Simulation summary

According to HSE06, Sc on Si's site in Si2N2O (Cmc21) (charge +1, spin 1, about C1 symmetry, nucleus: Sc with 1 O at 1.85 Å and 4 N at 1.97 to 2.87 Å, part of the defect, 2.17 Å from the atom with the most spin) (remark: transition-metal guests' couplings missed their lab check) has an A(⁴⁵Sc) principal value of smallest magnitude of -14.0 MHz, an eigenvalue of the hyperfine matrix A(⁴⁵Sc) with the middle absolute value of -17.1 MHz, a principal ⁴⁵Sc hyperfine coupling constant (largest in magnitude) of -17.5 MHz and a core contribution to the ⁴⁵Sc Fermi contact term of 1.17 MHz.
According to HSE06 on r2SCAN geometries, hexagonal AlN (P63mc) with Se substituting for 2.78% of the N atoms (1.3×10²¹ cm⁻³) (periodic charge-neutral dopants, lattice of the undoped crystal from r2SCAN, site point group m, no spin-orbit coupling) (remark: not checked against measurements; other states lie between the host-like edges) has a calculated change in the gap between the host-like VBM and CBM on doping of -0.055 eV and a calculated lowest unoccupied minus highest occupied band energy in the doped supercell over the k-point set of 1.335 eV.
According to HSE06, Sn on C's site next to a vacancy of C in C (Fd-3m) (net spin 2 μB at charge 0 and 1 μB at charge -1) has a mass-weighted displacement ΔQ between charge states 0 and -1 of 0.18 amu^½ Å and a maximum displacement of any atom between the q = 0 and q = -1 geometries of 0.01 Å.
At the HSE06 level, oxygen vacancy near the SiO2/Si(001) interface (5.9 Å into the amorphous SiO2 from interface 1, total charge 0, reaction: Si-Si + a free H atom → Si• + H-Si, or a bridge of H) (remark: one path at one site in one model; an end point may not be fully relaxed; may include a change elsewhere in the stack; the path dips below its start; not checked against measurements) shows a reaction energy, ΔE of -0.80 eV.